DFT results

## surface reaction Mo(CO)₂_ads → Mo(CO)_ads + CO_ads over Mo(110)
rev-vdW-DF2 results
remark: this method puts whole depositions too far uphill
reaction energy with each species adsorbed separately: 0.50 eV

## θ-TaN (P-6m2), Mg-for-Ta substitution
RPBE results
remark: not checked against measurements
relaxation volume: 0.0 Å^3
on-site magnetic moment of the solute: 0.1 μ_B
change in total magnetic moment due to the defect: 1.8 μ_B
dE_f/dε for biaxial strain in the (001) plane, tension positive: -61 meV/%
strain derivative of the defect formation energy under uniaxial tension along [100]: -22 meV/%

## a (111) superlattice of rock-salt SrO and BaO, 2 and 1 cation planes in turn, stress-free, space group P-3m1, pseudocubic axes a ≤ b ≤ c
r²SCAN+rVV10 results
remark: not checked against measurements
unit-cell edge length a: 5.268 Å
unit-cell dimension b: 5.268 Å
unit-cell edge length c: 5.268 Å
volume per formula unit: 36.55 Å^3
maximum lattice angle deviation from 90°: 0.2 °

## H interstitial near the nitrided SiO₂/4H-SiC interface on the polar faces, 1.9 Å into the amorphous SiO2 from interface 1, the Si face, (0001), of 4H-SiC against nitrided SiO2, bonded to 1 N at charge +1, bonded to 1 Si at charge -1
HSE results
remark: one site in one model; one charge is only metastable; this method missed its lab check
thermodynamic transition level ε(+1/0) relative to the 4H-SiC valence band maximum: 3.81 eV
+1/0 charge-transition level with respect to the 4H-SiC CBM, positive below it: -0.68 eV
(+1/0) charge transition level above the a-SiO₂ VBM: 6.36 eV
thermodynamic transition level (+1/0), energy below the conduction band minimum of amorphous SiO₂: 1.12 eV

## bare (110) face of tungsten, reaction HfCp(NMe2)3 → C11H22HfN3* + H* (by C-H scission; HfCp(NMe2)3 = (cyclopentadienyl)tris(dimethylamido)hafnium) at a full inhibitor layer of 2,2,6,6-tetramethyl-3,5-heptanedione (enol) (bound by Hthd → C11H19O2* + ½ H2; 1.3 per nm²), 1.48 nm² cell
optB88-vdW//r²SCAN+rVV10 results
remark: not checked against measurements; a product has no bond to the surface, and might desorb
reaction energy with the products still adsorbed, referenced to the separated reactants: -0.15 eV

## one additional F atom incorporated in an amorphous Ta₄N₅ matrix, in one cell, at the most stable site, with nearby atoms Ta 2.09, Ta 2.25, Ta 2.40 Å away, without zero-point energy
RPBE on rescaled r²SCAN geometries results
remark: not checked against measurements; a most stable site has a host atom moved to another place, and a lower one may have been missed; a learned potential made the glass
energy of solution per solute atom at the most favorable site with respect to gas-phase F₂: -4.01 eV

## H₃PO₄-mediated Si–N bond scission by water at the Si(OH)₂-NH unit of the Si(OH)₂NH(SiH₂NH)₂ ring (silicon nitride cluster model, aqueous phase), 3 further explicit waters, etchant at 1 mol/L, an alternative to the lowest path found, associative path
r²SCAN-D4/SMD//B3LYP-D4 results
remark: this method missed its lab check; ωB97M-V's Si-N barriers are far below those from measured etch rates
Gibbs free energy barrier at 25 °C (largest rise from the reactants or any preceding minimum): 40.7 kJ mol⁻¹

## single Co adatom on Pt(1 ML, pseudomorphic)/Ru(0001)
transition-state theory on r²SCAN+rVV10 results
remark: not checked against measurements; the added element's arrangement is assumed
surface-diffusion hop rate per path, lowest-barrier direction, 25 °C: 7e+10 s⁻¹

## reaction Co(tmeda)Cl2* → CoCl2* + tmeda* on Co(0001), tmeda: tetramethylethylenediamine
harmonic transition-state theory on r²SCAN+rVV10//rev-vdW-DF2 results
remark: the same calculation in rev-vdW-DF2 missed its lab check on barriers; a lower path, on which other bonds change too, may exist; the barrier may be far too high, as the path may not begin at the reactant's lowest pose; it probably has a faster way to split; only an estimate, as no saddle converged
300 °C reverse rate constant per site at unit coverages, log10(k/s⁻¹): 1.8
log10 of the fraction of gas-phase collisions with the surface that lead to reaction at 300 °C: 0.0

## adsorbate-free c(4×4)β InAs(001), reaction 2 As (top layer) → As2(g) + a dimer vacancy (desorption of a group V dimer) at the two atoms of one dimer (bare As and bare As), the dimer is the middle one of its block, 1.48 nm² cell
rev-vdW-DF2//r²SCAN+rVV10 results
remark: not checked against measurements; for the first to leave a perfect terrace; no saddle was found
reaction barrier: 3.54 eV

## polar orthorhombic (Pca21) HfO2 with Nd on 6.25% of the cation sites and compensating vacancies on 1.56% of the O sites, (111) film at 0% biaxial strain, one quasi-random Hf30Nd2O63 cell, single domain, axis 1 the long one and 3 along the polarization as counted from fluorite
GGA-PBEsol results
remark: not checked against measurements
piezoelectric coefficient e33: -1.36 C/m²
piezoelectric coefficient e31: -1.46 C/m²
piezoelectric coefficient e32: -1.42 C/m²
piezoelectric coefficient e15: -0.23 C/m²
piezoelectric coefficient e24: 0.65 C/m²

## m-HfO₂, O vacancy defect adjacent to a La-for-Hf substitution, charge +2, spin 1/2, on the O site with 3 Hf at a mean 2.08 Å, about C1 symmetry, nucleus: Hf with 7 O at 2.06 to 2.18 Å, 4.34 Å from the atom with the most spin
HSE results
remark: the isotropic part lacks core polarization
¹⁷⁷Hf Fermi contact hyperfine interaction: 4.89 MHz
b(¹⁷⁷Hf) in A∥ = a + 2b: 1.22 MHz